Calculated properties

According to r2SCAN+rVV10, Im-3m Mo(110) on Pnma NiGe(101) has an ideal work of separation (W_sep) of 4.16 J/m², a smallest cross-interface atomic separation of 2.40 Å and a work function of the film minus that of the substrate of 0.0716 eV.